{"compound": "B2PN", "system": "ultrathin sheet", "method": "WC", "E_vac − E_CBM [eV]": 3.23}
{"compound": "MoO2 (molybdenum(IV) oxide)", "system": "ultrathin sheet", "method": "HSE06@PBE", "E_vac − E_CBM [eV]": 5.32}
{"compound": "InSbSeTe2", "system": "sheet, +1.5% biaxial strain in its plane", "method": "HSE06@PBE", "remark": "doubtful", "E_vac − E_CBM [eV]": 4.86}
{"compound": "InGaS2", "system": "ultrathin sheet, +0.5% equibiaxial in-plane strain", "method": "RPBE", "remark": "doubtful", "E_vac − E_CBM [eV]": 4.68}